| crystal | symmetry | system | method | remark | ΔE_sub [eV] |
|---|---|---|---|---|---|
| monoclinic AlIn6P7 | C2, monoclinic | point defect Si_{In} (site 3 of 3), 1/12 substitution | PET-OMat-S (machine-learned potential) | - | 0.5 |
| α-AuTi | - | point defect Na_{Ti}, 1/16 substitution | GAM | doubtful: it includes the strain energy of another functional's geometry | 2.7 |
| L12 Rh3V | - | point defect Cu_{V}, 1/8 substitution | PBEsol | - | 1.8 |
| orthorhombic Al8P7As | Amm2, orthorhombic | point defect Ga_{Al} (site 6 of 6), 1/16 substitution | r2SCAN | - | 0.5 |
| monoclinic AuRb4ICl2 | P2/m, monoclinic | point defect Te_{Cl} (site 2 of 2), 1/8 substitution | N12 | doubtful: it includes the strain energy of another functional's geometry | 3.4 |
| orthorhombic AgSbS2 | Pnma, orthorhombic | point defect P_{Sb}, 1/8 substitution | r2SCAN+rVV10+SOC | - | 0.5 |
| hexagonal Ir3NbY2 | P6_3/mmc, hexagonal | point defect Sc_{Nb}, 1/6 substitution | MACE-MPA-0 (machine-learned potential) | - | -0.2 |
| trigonal Al6Cu3Co | P3m1, trigonal | point defect Zn_{Al} (site 6 of 6), 1/18 substitution | WC | doubtful: it includes the strain energy of another functional's geometry | -0.1 |
| 4H-Ge | - | point defect Ir_{Ge} (site 2 of 2), 1/32 substitution | r2SCAN+D3(BJ)-ATM | doubtful: it includes the strain energy of another functional's geometry | 0.9 |
| orthorhombic InSc2Mg | Cmcm, orthorhombic | point defect Pb_{In}, 1/12 substitution | HSE06 | - | 0.1 |
| monoclinic Y2GeO5 | C2/c, monoclinic | point defect P_{Ge}, 1/4 substitution | HSE06 | doubtful: it includes the strain energy of another functional's geometry | 0.3 |
| rhombohedral AlYLa2O6 | R-3, rhombohedral | point defect Ca_{Y}, 1/4 substitution | SevenNet-l3i5+D3(BJ) (machine-learned potential) | - | 2.5 |
| orthorhombic HfBaS3 | Cmmm, orthorhombic | point defect Se_{S} (6-fold site), 1/18 substitution | r2SCAN+D3(BJ) | - | 0.6 |
| chalcostibite CuSbS2 | Pnma, orthorhombic | point defect Ge_{S} (3-fold site), 1/16 substitution | r2SCAN+SOC | doubtful | 2.2 |
| cubic GaCoRuGe | F-43m, cubic | point defect Si_{Ga}, 1/8 substitution | r2SCAN+rVV10 | - | -0.1 |
| hexagonal WSi2 | - | point defect Sb_{Si}, 1/18 substitution | PET-MAD-S 1.6 (machine-learned potential) | - | 3.3 |